{"formula": "B4 zinc monoxide", "case": "In-on-Zn substitution (InZn), net charge +1 per defect, number density 1 x 10^20/cm^3, scattering by free charge carriers excluded", "xc": "PBEsol (partly with r2SCAN force constants) + T-matrix and Boltzmann transport", "remark": "the same calculation in r2SCAN missed its lab check on dopants that give free carriers; the defect's scattering is probably a little low", "average rate of phonon scattering by defects at 1.5 THz [ns⁻¹]": 2.6, "average rate of phonon scattering by defects at 2 THz [ns⁻¹]": 22, "average rate of phonon scattering by defects at 3 THz [ns⁻¹]": 30, "average rate of phonon scattering by defects at 4 THz [ns⁻¹]": 16}
{"formula": "Ce-alloyed polar Pca2₁ ZrO2 with Ce on 6.25% of cation sites", "case": "(111) film, equibiaxial strain 0%, one SQS realization (Zr30Ce2O64), lowest unconstrained path found for polarization switching in 32 f.u.", "xc": "r2SCAN", "remark": "not checked against measurements", "polarisation switching barrier [meV per formula unit]": 30.5}
{"formula": "amorphous 1:1:4 indium-gallium-zinc oxide", "case": "O atom (bonded to 1 Ga and 3 Zn; 3.67 Å from the defect) at an O vacancy (charge +2; the missing O was bonded to 1 In, 1 Ga and 1 Zn; nearest metals Ga at 1.9 Å, In at 2.1 Å, Zn at 2.3 Å, Zn at 3.2 Å and Zn at 3.3 Å)", "xc": "r2SCAN", "remark": "not checked against measurements; a learned potential made the glass; includes a lasting rearrangement of the glass; without the cell's charged background, about 0.2 eV higher per unit of positive charge; with the core hole its sign may differ", "ΔEB(O 1s, initial state) with respect to the pristine-film O average [eV]": -0.10, "initial-state O 1s core-level binding energy shift relative to the same atom in the defect-free structure [eV]": -0.08}
{"formula": "gas-phase reaction W(CO)5(CNMe) → W(CO)4(CNMe) + CO", "case": "CNMe: methyl isocyanide", "xc": "PBE0-D3(BJ)", "remark": "this method missed its lab check", "ΔH_diss(298 K) of the bond [kJ mol⁻¹]": 198.0, "ΔrS(298 K, 1 bar) [J/(mol K)]": 181}
{"formula": "otherwise H-terminated Si(001)-2×1", "case": "band of the antisymmetric deformation of SiH3 bonded to Ge (mixed with the antisymmetric deformation of SiH3 bonded to Si; 2 modes per cell) at the reacting site after the step Si2H6(g) → SiH3* + SiH3* (at neighbouring atoms of two dimers in one row (bare Si and bare Ge)), A_cell = 2.4 nm²", "xc": "r2SCAN+rVV10", "remark": "the product may have lower forms", "intensity-weighted harmonic frequency ΣI_iω_i/ΣI_i [cm^-1]": 933, "harmonic freq. (deuterated, H → D) [cm^-1]": 668}
{"formula": "(111) face of copper with one gallium atom incorporated substitutionally in its first atomic layer", "xc": "rev-vdW-DF2", "remark": "this method missed its lab check on pure metals", "substitution energy of Ga for Cu (Ga referenced to gas-phase GaH3 minus 3/2 H2, Cu to solid Cu) [eV]": -2.27, "energy of segregation from the corresponding site 4.1 Å deep to this site (negative if favorable) [eV]": -0.42}
{"formula": "zincblende indium monoarsenide", "case": "Ti interstitial defect (Ti_{i})", "xc": "HSE06", "remark": "a lower state may be missing; spin-orbit coupling matters here, and is left out; less sure for a partly filled d or f shell; a charge may not be stable; this method missed its lab check", "(+2/+3) CTL above the VBM [eV]": 0.23, "(+2/+3) CTL below the CBM [eV]": 0.20}
{"formula": "clean Ru(0001) compared with amorphous SiO2 with an OH density of 4.1 nm⁻²", "case": "initial uptake of bis(2,4-dimethylpentadienyl)ruthenium after the inhibitor (dimethylamino)trimethylsilane (100 Pa; a full layer wherever it stays), P_prec = 10 Pa", "xc": "transition-state theory on rev-vdW-DF2//r2SCAN+rVV10 (no better than guessing on published processes)", "remark": "this method missed its lab check on sticking probabilities; first steps on ideal surfaces, not a film's selectivity; one patch of a glass that a learned potential made; the slab has a lower form; this approach missed its lab check on selectivity; uptake on Ru(0001) may be too high; uptake on SiO2 is rough", "log10(R_Ru(0001)/R_SiO2) for uptake at 150 °C": 25.7, "log10(R_Ru(0001)/R_SiO2) for uptake at 250 °C": 20.5}
{"formula": "gas-phase reaction BH3(NCMe) → BH3 + MeCN", "case": "NCMe: acetonitrile", "xc": "a collision-limit estimate on CCSD(T)//PBE0-D3(BJ)", "remark": "not checked against measurements", "log₁₀ of the upper-bound high-pressure-limit rate coefficient in s⁻¹ at 200 °C": 8.7, "log₁₀ of the upper-bound high-pressure-limit rate coefficient in s⁻¹ at 300 °C": 10.2, "log₁₀ of the upper-bound high-pressure-limit rate coefficient in s⁻¹ at 400 °C": 11.2}
{"formula": "isolated neutral F–Hf diatomic system", "case": "spin-polarized (unrestricted), lowest state found", "xc": "scalar-relativistic r2SCAN", "remark": "spin-contaminated, so the true ground state's may differ", "net unpaired electron count at an internuclear distance of 0.8 Å": 1}
{"formula": "gas-phase reaction Zr(NMe2)3(NEtMe) → Zr(NMe2)2(NEtMe) + NMe2", "xc": "a collision-limit estimate on ωB97M-V//PBE0-D3(BJ)", "remark": "not checked against measurements", "log₁₀ of the upper-bound high-pressure-limit rate coefficient in s⁻¹ at 200 °C": -20.9, "log₁₀ of the upper-bound high-pressure-limit rate coefficient in s⁻¹ at 300 °C": -13.8, "log₁₀ of the upper-bound high-pressure-limit rate coefficient in s⁻¹ at 400 °C": -8.7}
{"formula": "electron-impact ion-pair formation from gas-phase WO2(OH)2 giving WO(OH)2⁺ and O⁻", "xc": "ωB97M-V//ωB97X-D3(BJ)", "remark": "not checked against measurements", "thermodynamic energy threshold E_thr at 0 K [eV]": 13.30}
{"formula": "solid Al(C2H6Te)Cl3 (C2H6Te has SMILES C[Te]C)", "case": "molecular crystal, space group Pbcm, 4 formula units per primitive cell", "xc": "rev-vdW-DF2", "density [g/cm3]": 2.278, "lattice constant along the shortest cell axis [Å]": 6.219, "middle lattice constant [Å]": 10.425, "longest lattice parameter [Å]": 13.090, "lowest zone-centre optical phonon wavenumber [cm^-1]": 7}
{"formula": "hydroxylated beta-Ga2O3 (010) surface with 5.8 terminal and 5.8 bridging OH groups per square nanometre", "case": "reaction O-ZnEt* + H2O → O-Zn(OH)* + C2H6 (co-reactant's ligand exchange; following O-H* + ZnEt2 → O-ZnEt* + C2H6; the grafted Zn is bonded to one O and two OH of the surface), lateral cell area of 1.37 nm²", "xc": "transition-state theory on ωB97M-V//r2SCAN+rVV10", "remark": "r2SCAN+rVV10 missed its lab check on barriers; the barrier may be largely the molecule's release from another site", "log rate (base 10, s⁻¹ per free site) with the gas at 1 Torr as the initial state, at 100 °C": 3.4, "log rate (base 10, s⁻¹ per free site) with the gas at 1 Torr as the initial state, at 200 °C": 2.9, "log rate (base 10, s⁻¹ per free site) with the gas at 1 Torr as the initial state, at 300 °C": 2.7, "log rate (base 10, s⁻¹ per free site) with the gas at 1 Torr as the initial state, at 400 °C": 2.5, "log10 k_ads→TS (k in s⁻¹) at 100 °C": 5.6, "log10 k_ads→TS (k in s⁻¹) at 200 °C": 7.1}
{"formula": "Mo3Si (trimolybdenum silicide)", "sg": "Pm-3n", "case": "H interstitial defect (H_{i}), alternative low-energy configuration, H coordinated to 1 Si and 3 Mo, 1.63 Å from the closest Si site of the defect-free lattice", "xc": "r2SCAN", "minimum H-Si distance [Å]": 1.78, "minimum H-Mo distance [Å]": 1.79}
{"formula": "Pca2_1 Hf0.5Zr0.5O2 (111) slab in vacuum (5 cation layers)", "case": "both faces modified, each with 1 × (2 Cl replacing one O) per 45 Å² cell, Hf and Zr occupying alternate planes, polar along c", "xc": "r2SCAN+rVV10", "remark": "not checked against measurements; it may have no barrier to the lower form; only metastable; the k-mesh can miss a band edge", "electron affinity E_vac − EC (bulk EC, surface with positive bound polarization charge) [eV]": 2.25, "electron affinity of the P− face measured from the bulk EC [eV]": 4.45}